Computed values

crystal; theory; remark; result
ion-pair production in the gas phase (e + CoCl2(OH) → CoCl2⁺ + OH⁻ + e); r2SCAN-D4//ωB97X-D3(BJ); not checked against measurements; 0 K thermochemical threshold energy 10.86 eV
In adatom on freestanding 1H-MoS2 (monolayer) with one Mo atom substituted by Re; r2SCAN+rVV10; not checked against measurements; penetration barrier through the sheet from the landing site 5.87 eV